Calculated properties

Q: What does DFT-PBEsol give for PdTe [Fm-3m, #225] (biaxially strained by +1.5% in the (001) plane, cell otherwise fixed)?
A: The N(E) within ~0.2 eV of E<sub>F</sub> is 0.631 states/eV per atom, the average Fermi velocity is 9.307 10⁵ m/s, the elastic strain energy is 7.742 meV/atom and the mean in-plane stress σ<sub>∥</sub> (positive = tensile) is 3.803 GPa.

Task: estimate the BLYP result for AgAu6In2 [C2/m].
Answer: N(E) within ~0.2 eV of E<sub>F</sub> 0.307 states/eV per atom

Task: estimate the DFT-PBEsol result for TaCo [R-3m, #166].
Answer: N(E) within ~0.2 eV of E<sub>F</sub> 1.419 states/eV per atom, average Fermi velocity 3.158 10⁵ m/s, spin polarisation of the electronic states near the Fermi level -16.39 %, largest single-site spin moment (m<sub>max</sub>) 0.752 μB and energy per atom referenced to the Pnma structure 466.4 meV/atom

Q: What does DFT-r2SCAN give for Pd<sub>4</sub>Cu<sub>5</sub> [C2/m, #12] (cell parameters taken from Pd<sub>4</sub>Ag<sub>5</sub>)?
A: The N(E) within ~0.2 eV of E<sub>F</sub> is 0.373 states/eV per atom.

Task: estimate the DFT-HSE06 result for CuZn<sub>5</sub>Ga<sub>4</sub> [R-3m, #166] (remark: doubtful: the k-mesh, or the interpolation on it, may be too coarse).
Answer: N(E) within ~0.2 eV of E<sub>F</sub> 0.340 states/eV per atom

Q: What does DFT (LDA) give for CaCo<sub>2</sub>Ga<sub>2</sub> [I4/mmm, #139] (cell parameters taken from CaCo<sub>2</sub>Si<sub>2</sub>)?
A: The N(E) within ~0.2 eV of E<sub>F</sub> is 0.679 states/eV per atom.

Task: estimate the DFT-r2SCAN result for Zr5Se4 [I4/m].
Answer: N(E) within ~0.2 eV of E<sub>F</sub> 0.629 states/eV per atom, Hill shear modulus 34.51 GPa, VRH Young's modulus 91.02 GPa, C<sub>11</sub> 114.8 GPa, C<sub>12</sub> 67.08 GPa and C<sub>13</sub> 60.84 GPa

Q: What does DFT-PBEsol give for CuAu<sub>5</sub> [P2/m, #10]?
A: The N(E) within ~0.2 eV of E<sub>F</sub> is 0.277 states/eV per atom.